Computed values

(HF)2(HCl)2(HBr); counterpoise-corrected MP2/CBS with CCSD(T) correction for pairs; share of the interaction beyond pairs 37.8 %; hold on the loosest molecule 28.3 kJ/mol
(HF)2(HBr)(CH3OH)(CH3SH); counterpoise-corrected MP2/CBS with CCSD(T) correction for pairs; share of the interaction beyond pairs 32.8 %; hold on the loosest molecule 26.8 kJ/mol
simulated (HF)2(H2S)(NH2F)(HOCl); counterpoise-corrected MP2/CBS with CCSD(T) correction for pairs; share of the interaction beyond pairs 33.8 %; hold on the loosest molecule 29.1 kJ/mol
simulated (HF)(HBr)3(H2O); counterpoise-corrected MP2/CBS with CCSD(T) correction for pairs; share of the interaction beyond pairs 34.1 %
simulated (HF)2(HCl)(HBr)(H2S); counterpoise-corrected MP2/CBS with CCSD(T) correction for pairs; share of the interaction beyond pairs 32.5 %